At the HSE06-D3(BJ)//r²SCAN+rVV10 level, the etch step (*NH)SiF3 + HF(g) + H2O(g) → *NH2 + H2O(g) + SiF4(g) (HF breaking the last Si-N back bond, with H2O as the proton's relay) on α-cristobalite SiO2(101) with 4.9 single silanols per nm² (1.63 nm² cell) (remark: r2SCAN+rVV10 missed its lab check on barriers; a lower path may exist; the reference surface relaxed to a lower form) shows a TS energy relative to isolated reactants of -0.22 eV.
At the r²SCAN+rVV10 level, the band of the O-H stretch of hydrogen-bonded OH bonded to Ga and In (one mode per cell) at the reacting site after the step O-GaMe2* + H2O → O-GaMe(OH)* + CH4 (earlier: GaMe3 binds at O-H and loses Me as CH4) on amorphous InGaZnO4 surface with 6.9 OH groups per nm² (1.2 nm² surface cell) (remark: one small patch, and a learned potential made the glass; the product may have lower forms) shows an average interatomic distance in the bonds that stretch of 0.979 Å, an interatomic force constant along the bond axis, from the Cartesian Hessian of 42.1 eV/Å² and a H-bond contact distance between H and O of 1.92 Å.